First-principles data

AlCr<sub>2</sub>Mn<sub>3</sub> [P4/mmm] by PET-OMat-S (machine-learned potential) => frequency of the lowest Γ-point optical mode (negative values denote imaginary frequencies) 134.6 1/cm
AlIrLiTa [F-43m], +1.5% biaxial strain in the (001) plane by PBEsol (remark: without LO-TO splitting) => highest phonon wavenumber at q = 0 (without LO–TO splitting) 454 1/cm